Ba2Sb (I4/mmm): theory against experiment

Lattice constant a
- calculated, DFT-PBEsol: 5.114 Å
- calculated, DFT-PBE: 5.288 Å
- calculated, DFT-r2SCAN: 5.244 Å
- measured: 5.22 Å (La2Sb type, X-ray diffraction)

Lattice constant c
- calculated, DFT-r2SCAN: 19.02 Å
- calculated, DFT-PBEsol: 18.77 Å
- calculated, DFT-PBE: 19.04 Å
- measured: 18.46 Å (La2Sb type, X-ray diffraction)

Density
- calculated, r2SCAN+rVV10: 5.15 g/cm³
- calculated, DFT-PBEsol: 5.35 g/cm³
- calculated, DFT-r2SCAN: 5.03 g/cm³
- calculated, DFT-PBE: 4.945 g/cm³
- measured: 5.23 g/cm³ (La2Sb type, X-ray diffraction)